Computed values

r2SCAN meta-GGA gives Ba6RhAu2 (P21/c) a cell volume per atom of 43.5 A^3/atom. r²SCAN+rVV10 gives RbHgSb (No. 194) a zz component of the Rb electric-field-gradient tensor in its principal axis system of -0.88 ×10²¹ V/m², an asymmetry parameter of the electric field gradient at Rb of 0.00, a Rb quadrupolar coupling magnitude of 2.83 MHz, a highest Rb NQR frequency of 1.42 MHz, a zz component of the Sb electric-field-gradient tensor in its principal axis system of -34.4 ×10²¹ V/m² and an asymmetry parameter of the electric field gradient at Sb of 0.00.